[r2SCAN-L] V4B2SnGe [P-6m2]: atomic volume = 13.2 Å³ per atom
[DFT (PBEsol)] MgCd2Zn5Te8 [P3m1]: enthalpy of formation = -0.43 eV per atom